Calculated properties

According to PET-MAD-S 1.6 (machine-learned potential), a neutral N interstitial in AlCu [R-3m] (32-atom cell, Al-rich) has a formation energy E_f of 0.35 eV.
According to SevenNet-l3i5 (machine-learned potential), a neutral oxygen-site vacancy (site 3 of 6) in tetragonal K₃TaNb₂O₉ [P4mm, #99] (30-atom cell, chemical potentials of the pure elements) has a formation energy E_f of 5.70 eV.
At the r²SCAN level, a neutral Se vacancy (site 2 of 4) in a sheet of GeSb2Se4 (28-atom cell, from the pure elements) (remark: doubtful: it includes the strain energy of another functional's geometry) shows a formation energy E_f of 1.63 eV.
According to RPBE, a neutral sodium-site vacancy in defect pyrochlore NaSbO₃ (40-atom cell, chemical potentials of the pure elements) (remark: doubtful: it includes the strain energy of another functional's geometry) has a formation energy E_f of 4.08 eV.
According to MACE-MPA-0 (machine-learned potential), a neutral oxygen-site vacancy (next to 2 Ga) in tetragonal SrLaGaO₄ [I4mm, #107] (35-atom cell, chemical potentials of the pure elements) has a formation energy E_f of 5.00 eV.
According to WC, a neutral phosphorus-site vacancy (next to 3 Al and 1 Ga) in trigonal ordered Ga₀.₅Al₀.₅P [P3m1, #156] (36-atom cell, chemical potentials of the pure elements) (remark: doubtful: it includes the strain energy of another functional's geometry) has a formation energy E_f of 3.90 eV.
According to PET-OMat-S (machine-learned potential), a neutral germanium-site vacancy in trigonal ordered Si₁.₅Ge₀.₅C [P3m1, #156] (24-atom cell, chemical potentials of the pure elements) has a formation energy E_f of -0.39 eV.
At the r²SCAN level, a neutral silicon-site vacancy (site 4 of 4) in trigonal Ge₂Si [P3m1, #156] (silicon-rich, 36 atoms/cell) (remark: doubtful: it includes the strain energy of another functional's geometry) shows a formation energy E_f of 2.76 eV.
At the LDA level, a neutral gallium-site vacancy in theta-CuGa₂ [P4/mmm, #123] (gallium-rich, 24 atoms/cell) (remark: doubtful: it includes the strain energy of another functional's geometry) shows a formation energy E_f of 1.50 eV.
At the GGA-PBE level, a neutral H interstitial in HfZr2TiO8 [Cmm2] (24-atom cell, from the pure elements) (remark: doubtful: it includes the strain energy of another functional's geometry) shows a formation energy E_f of 1.02 eV.
At the GGA-PBEsol level, neutral antisite aluminum on the arsenic sublattice (site 2 of 2) in orthorhombic ordered AlP₀.₄As₀.₆ [Imm2, #44] (30-atom cell, chemical potentials of the pure elements) shows a formation energy E_f of 3.87 eV.
According to r²SCAN, the neutral lithium interstitial in monoclinic B₄AlNSb₄ [Cm, #8] (30-atom cell, chemical potentials of the pure elements) has a formation energy E_f of 0.19 eV.
At the r²SCAN+D3(BJ) level, neutral antisite tin on the selenium sublattice (next to 3 Pt) in trigonal SnPtSe₄ [P3̄m1, #164] (24-atom cell, chemical potentials of the pure elements) shows a formation energy E_f of 0.79 eV.
According to LDA, a neutral silicon-site vacancy (site 1 of 3) in monoclinic ordered Ge₀.₇₅Si₀.₂₅ [Cm, #8] (germanium-rich, 36 atoms/cell) (remark: doubtful: it includes the strain energy of another functional's geometry) has a formation energy E_f of 2.38 eV.
At the GGA-PBEsol level, neutral antisite germanium on the silicon sublattice (next to 4 Si) in orthorhombic ordered Ge₀.₂₅Si₀.₇₅ [Amm2, #38] (biaxially strained by +0.75% in the (112̄0) plane, supercell of 32 atoms, silicon-rich) shows a formation energy E_f of -0.11 eV.
At the GGA-PBEsol level, a neutral oxygen-site vacancy (site 2 of 4) in monoclinic ScTaO₄ [Pc, #7] (24-atom cell, chemical potentials of the pure elements) shows a formation energy E_f of 6.05 eV.
At the r²SCAN level, a neutral aluminum-site vacancy (site 1 of 4) in monoclinic Mo₃Al₈ [C2/m, #12] (aluminum-rich, 33 atoms/cell) shows a formation energy E_f of 2.64 eV.
According to revPBE, neutral antisite bismuth on the tellurium sublattice (next to 3 Bi and 3 Sb) in a sheet of BiSbTe₃ (20-atom cell, chemical potentials of the pure elements) (remark: doubtful: it includes the strain energy of another functional's geometry) has a formation energy E_f of 1.37 eV.
At the optB88-vdW level, neutral interstitial boron in cubic YB₆ [Pm3̄m, #221] (yttrium-rich, 28 atoms/cell) (remark: doubtful: it includes the strain energy of another functional's geometry) shows a formation energy E_f of 3.95 eV.
At the r²SCAN+rVV10 level, neutral antisite zinc on the nickel sublattice in beta1-NiZn [P4/mmm, #123] (zinc-rich, 32 atoms/cell) (remark: doubtful: it includes the strain energy of another functional's geometry) shows a formation energy E_f of 0.07 eV.
According to PET-OMat-S (machine-learned potential), a neutral hafnium-site vacancy (site 3 of 3) in monoclinic Hf₃Zr₂C₂N₃ [Cm, #8] (30-atom cell, chemical potentials of the pure elements) has a formation energy E_f of 4.17 eV.
According to r²SCAN+SOC, neutral antisite hafnium on the zirconium sublattice in rhombohedral ordered Hf₀.₆Zr₀.₄N [R3̄m, #166] (30-atom cell, chemical potentials of the pure elements) (remark: doubtful: it includes the strain energy of another functional's geometry) has a formation energy E_f of 0.10 eV.
At the r²SCAN+D3(BJ) level, a neutral S-on-Se antisite in ZrSSe [C2/m] (36-atom cell, from the pure elements) shows a formation energy E_f of -0.42 eV.
At the r²SCAN level, a neutral phosphorus-site vacancy in rhombohedral Li₂TaPO₆ [R3, #146] (40-atom cell, chemical potentials of the pure elements) (remark: doubtful: it includes the strain energy of another functional's geometry) shows a formation energy E_f of 16.00 eV.
At the PET-OMat-S (machine-learned potential) level, a neutral silver-site vacancy in orthorhombic AgCuAl [Imm2, #44] (27-atom cell, chemical potentials of the pure elements) (remark: doubtful) shows a formation energy E_f of 0.78 eV.
According to GGA-PBEsol, a neutral boron-site vacancy (site 3 of 3) in orthorhombic MgAl₃B₈ [Pmmm, #47] (48-atom cell, chemical potentials of the pure elements) has a formation energy E_f of 2.96 eV.
According to r²SCAN, a neutral silver-site vacancy in tetragonal AgInS₂ (32-atom cell, chemical potentials of the pure elements) has a formation energy E_f of 1.32 eV.
At the LAK level, a neutral Mg vacancy (next to 4 Te) in Mg3SeTe2 [I-4m2] (30-atom cell, from the pure elements) (remark: doubtful: it includes the strain energy of another functional's geometry) shows a formation energy E_f of 3.91 eV.
At the GGA-PBEsol level, neutral antisite molybdenum on the cobalt sublattice in cubic HfMoCo₄ [F4̄3m, #216] (24-atom cell, chemical potentials of the pure elements) shows a formation energy E_f of 0.57 eV.
According to LDA, a neutral Ge interstitial in GeBiSb3Te7 [P3m1] (36-atom cell, from the pure elements) (remark: doubtful: it includes the strain energy of another functional's geometry) has a formation energy E_f of 1.28 eV.
At the MACE-MPA-0+D3(BJ) (machine-learned potential) level, a neutral bismuth-site vacancy (site 2 of 6) in trigonal Bi₃Te₂Se [P3m1, #156] (36-atom cell, chemical potentials of the pure elements) shows a formation energy E_f of 1.27 eV.
At the GGA-PBEsol level, a neutral Nb-on-Pd antisite (site 2 of 2) in D022 NbPd3 [I4/mmm] (36-atom cell, Nb-rich) shows a formation energy E_f of 0.91 eV.